First-principles data

At the r2SCAN+rVV10 level, monoclinic Sc2Te4Y (space group C2/m, monoclinic) shows a principal plasma energy ratio ħω_p,mid/ħω_p,max of 0.77, a solar absorptance of a flat surface of 70 %, a luminous transmittance in daylight (10 nm film) of 50 %, a plasmonic figure of merit −ε′/ε″ at 633 nm of 0.00, a spectral reflectance at 633 nm of 29 % and a ΔR between polarizations at 633 nm of 5 points.